Computed values

formula  space group  method  κ_L (Slack, 300 K) [W m-1 K-1]  observed
CsRbSe  P4/nmm  Slack's formula on PBEsol's elastic constants  0.6  -
Al(OH)3  R3c  Slack's formula on r2SCAN+rVV10's elastic constants  1.0  Al(OH)3 (gibbsite, P21/c): thermal conductivity = 2.6 W/(m K) (polycrystal, 298 K)